Within rev-vdW-DF2, Co(CO)3(NO)(a) → Co(CO)3(a) + NO(a) on the cobalt (0001) surface (remark: it probably has a faster way to split) is found to have a stretched Co-O bond length in the TS geometry (bond breaking) of 2.68 Å, an abs(ν_imag) at the TS, rigid slab of 62 cm⁻¹, a transition-state net Bader charge of the adsorbate of -1.48 e and a change in forward activation energy on including zero-point energy of -0.01 eV.